Calculated properties

Pb2NbRuO6 (P4/mmm)
functional: DFT-PBE
density of states within about 0.2 eV of the Fermi level: 0.277 states/eV per atom
spin polarisation near the Fermi level: -53.25 %
shear modulus (Hill average): 62.49 GPa
Young's modulus (Hill average): 167.3 GPa
elastic constant C11: 295.0 GPa
elastic constant C12: 124.3 GPa